A Si atom (bonded to H and 3 C) of intact adsorbed SiHMe3 on amorphous HfO2 with 6.7 F per nm² (coverage 0.84 per nm²) was studied in r2SCAN on r2SCAN+rVV10 geometries (remark: one small patch, and a learned potential made the glass; the surface is metastable, as it has a lower form), where its Bader charge of Si (ground state) equals 2.76 e, its Bader charge of Si (with the core hole, counting its charge) equals 1.78 e and its adsorbate's gain of Bader electrons with the core hole (which overstates the charge transfer) equals 0.11. Within PBEsol ΔSCF on r2SCAN+rVV10 geometries, a Hf atom (in a molecule with no bond to the surface; bonded to 3 N and 5 C) of intact adsorbed HfCp(NMe2)3 on Si(100)-(2×1), with one OH and one H on each dimer, and every OH on the same side of the row (coverage 0.85 per nm²) (remark: its lab check passed, but had no case like this; the surface is metastable, as it has a lower form; its calibration, in a metal, may not carry over; less sure for a transition metal in a compound) is found to have a core-level Hf 4f7/2 binding energy (from the vacuum level of the adsorbate-free surface, calibrated to one measured line) of 20.20 eV.